DFT results

Task: estimate the HSE06 ΔSCF on r2SCAN+rVV10 geometries result for a C atom (in C5H2F6O2; bonded to H and 2 C) of reacted hexafluoroacetylacetone (enol) (inserted into a surface Ge-Si bond) on Si0.5Ge0.5(100) with Si–OH and Ge–H on every dimer, alternating sides along the dimer row (0.82 nm⁻² coverage) (remark: its lab check passed, but had no case like this; one random arrangement of the alloy; other products may be lower).
Answer: C 1s BE (vs. E_vac of the adsorbate-free surface, one-point calibration to experiment) 289.06 eV

Task: estimate the HSE06 result for P on S's site in zinc-blende ZnS (F-43m) (with the pure elements as reservoirs) (remark: not checked against measurements).
Answer: midgap formation energy 2.12 eV, most stable charge state with the Fermi level at midgap -1 e, formation energy (charge 0, Fermi level at VBM) 2.83 eV and formation energy (charge -1, Fermi level at VBM) 3.81 eV